LaMg2Au4Al (R-3m)
functional: DFT-r2SCAN
field gradient Vzz (La): 1.80 ×10²¹ V/m²
field gradient's asymmetry (La): 0.00
quadrupole coupling size (La): 8.98 MHz
highest NQR line (La): 1.92 MHz
field gradient Vzz (Mg): 0.71 ×10²¹ V/m²
field gradient's asymmetry (Mg): 0.00

CaTi4O9 (P4/n)
functional: DFT-r2SCAN
field gradient Vzz (Ca): 3.68 ×10²¹ V/m²
field gradient's asymmetry (Ca): 0.00
quadrupole coupling size (Ca): 3.63 MHz
highest NQR line (Ca): 0.778 MHz
field gradient Vzz (Ti): -4.85 ×10²¹ V/m²
field gradient's asymmetry (Ti): 0.58

Au3Sn2Ge2 (C2/m)
functional: DFT-r2SCAN
field gradient Vzz (Sn): 13.7 ×10²¹ V/m²
field gradient's asymmetry (Sn): 0.31
field gradient Vzz (Ge): 10.4 ×10²¹ V/m²
field gradient's asymmetry (Ge): 0.66
quadrupole coupling size (Ge): 49.2 MHz
highest NQR line (Ge): 7.90 MHz

TlCu2Te2 (I4/mmm)
functional: DFT-r2SCAN
field gradient Vzz (Tl): -0.49 ×10²¹ V/m²
field gradient's asymmetry (Tl): 0.00
field gradient Vzz (Cu): 0.81 ×10²¹ V/m²
field gradient's asymmetry (Cu): 0.00
quadrupole coupling size (Cu): 4.33 MHz
highest NQR line (Cu): 2.17 MHz

Zr2ZnAs (Amm2)
functional: DFT-r2SCAN
field gradient Vzz (Zn): -3.81 ×10²¹ V/m²
field gradient's asymmetry (Zn): 0.73
quadrupole coupling size (Zn): 11.2 MHz
highest NQR line (Zn): 3.11 MHz
field gradient Vzz (As): -4.59 ×10²¹ V/m²
field gradient's asymmetry (As): 0.38

Na3Co(AsO4)(CO3) (P21)
functional: r²SCAN+U
field gradient Vzz (Co): 9.36 ×10²¹ V/m²
field gradient's asymmetry (Co): 0.55
quadrupole coupling size (Co): 95.0 MHz
highest NQR line (Co): 19.7 MHz
field gradient Vzz (C): 3.07 ×10²¹ V/m²
field gradient's asymmetry (C): 0.06

TlInPuCl6 (Pc)
functional: r²SCAN+U
field gradient Vzz (Tl): 4.30 ×10²¹ V/m²
field gradient's asymmetry (Tl): 0.37
field gradient Vzz (In): -1.29 ×10²¹ V/m²
field gradient's asymmetry (In): 0.79
quadrupole coupling size (In): 24.2 MHz
highest NQR line (In): 3.81 MHz

Mg2Pd5ZnB2 (P4/mbm)
functional: DFT-r2SCAN
field gradient Vzz (Mg): -0.39 ×10²¹ V/m²
field gradient's asymmetry (Mg): 0.82
quadrupole coupling size (Mg): 1.88 MHz
highest NQR line (Mg): 0.511 MHz
field gradient Vzz (Zn): 1.05 ×10²¹ V/m²
field gradient's asymmetry (Zn): 0.00

Zn5Al (Cmmm)
functional: DFT-r2SCAN
field gradient Vzz (Al): 0.02 ×10²¹ V/m²

Ca2PuIr2 (Immm)
functional: DFT-r2SCAN
field gradient Vzz (Ca): 1.88 ×10²¹ V/m²
field gradient's asymmetry (Ca): 0.39
quadrupole coupling size (Ca): 1.85 MHz
highest NQR line (Ca): 0.390 MHz

Cu3NbTe3S (R3m)
functional: r²SCAN+rVV10
field gradient Vzz (Cu): -1.80 ×10²¹ V/m²
field gradient's asymmetry (Cu): 0.13
quadrupole coupling size (Cu): 9.55 MHz
highest NQR line (Cu): 4.79 MHz
field gradient Vzz (Nb): -1.78 ×10²¹ V/m²
field gradient's asymmetry (Nb): 0.00

YMnC2 (P63/mmc)
functional: DFT-r2SCAN
field gradient Vzz (C): -1.34 ×10²¹ V/m²
field gradient's asymmetry (C): 0.00

TbNiGa4 (Cmcm)
functional: DFT-r2SCAN
field gradient Vzz (Ni): -1.72 ×10²¹ V/m²
field gradient's asymmetry (Ni): 0.24
quadrupole coupling size (Ni): 6.74 MHz
highest NQR line (Ni): 3.40 MHz

VFePd2 (P4/mmm)
functional: DFT-r2SCAN
field gradient Vzz (Pd): 4.44 ×10²¹ V/m²
field gradient's asymmetry (Pd): 0.94
quadrupole coupling size (Pd): 70.8 MHz
highest NQR line (Pd): 18.9 MHz

BaRhPdAs2 (I-4m2)
functional: DFT-r2SCAN
field gradient Vzz (As): -1.80 ×10²¹ V/m²
field gradient's asymmetry (As): 0.75
quadrupole coupling size (As): 13.5 MHz
highest NQR line (As): 7.36 MHz

Ba2Pt3AgGa4 (P-4m2)
functional: DFT-r2SCAN
field gradient Vzz (Ba): -1.84 ×10²¹ V/m²
field gradient's asymmetry (Ba): 0.68
quadrupole coupling size (Ba): 10.5 MHz
highest NQR line (Ba): 5.65 MHz
field gradient Vzz (Ag): 10.8 ×10²¹ V/m²
field gradient's asymmetry (Ag): 0.00

Co2VS3 (P21/m)
functional: r²SCAN+rVV10
field gradient Vzz (V): -0.69 ×10²¹ V/m²
field gradient's asymmetry (V): 0.26
quadrupole coupling size (V): 0.863 MHz
highest NQR line (V): 0.184 MHz

Ti5VMn6 (Immm)
functional: DFT-r2SCAN
field gradient Vzz (V): -0.30 ×10²¹ V/m²
field gradient's asymmetry (V): 0.13
quadrupole coupling size (V): 0.380 MHz
highest NQR line (V): 0.081 MHz

CoPd (Pmma)
functional: DFT-r2SCAN
field gradient Vzz (Co): -0.21 ×10²¹ V/m²
field gradient's asymmetry (Co): 0.05
quadrupole coupling size (Co): 2.17 MHz
highest NQR line (Co): 0.464 MHz
field gradient Vzz (Pd): 0.54 ×10²¹ V/m²
field gradient's asymmetry (Pd): 0.74

Ca2GaAl (P4/mmm)
functional: DFT-r2SCAN
field gradient Vzz (Ca): 0.04 ×10²¹ V/m²
field gradient Vzz (Ga): 0.15 ×10²¹ V/m²
field gradient's asymmetry (Ga): 0.00
quadrupole coupling size (Ga): 0.630 MHz
highest NQR line (Ga): 0.315 MHz
field gradient Vzz (Al): -0.04 ×10²¹ V/m²

Na3LaTi2Nb2O12 (C2)
functional: DFT-r2SCAN
field gradient Vzz (La): -13.1 ×10²¹ V/m²
field gradient's asymmetry (La): 0.95
quadrupole coupling size (La): 65.4 MHz
highest NQR line (La): 12.7 MHz
field gradient Vzz (Ti): 1.37 ×10²¹ V/m²
field gradient's asymmetry (Ti): 0.18

AgAuCl4 (C2/c)
functional: r²SCAN+rVV10
field gradient Vzz (Ag): 3.28 ×10²¹ V/m²
field gradient's asymmetry (Ag): 0.02

Cs4HBrCl2 (P2/m)
functional: r²SCAN+rVV10
field gradient Vzz (H): -0.006 ×10²¹ V/m²
field gradient's asymmetry (H): 0.41
quadrupole coupling size (H): 0.0004 MHz
highest NQR line (H): 0.0004 MHz
field gradient Vzz (Br): 0.50 ×10²¹ V/m²
field gradient's asymmetry (Br): 0.21

Sc4CNS2 (P2/m)
functional: DFT-r2SCAN
field gradient Vzz (C): 0.20 ×10²¹ V/m²
field gradient's asymmetry (C): 0.33
field gradient Vzz (N): -0.27 ×10²¹ V/m²
field gradient's asymmetry (N): 0.62
quadrupole coupling size (N): 0.132 MHz
highest NQR line (N): 0.119 MHz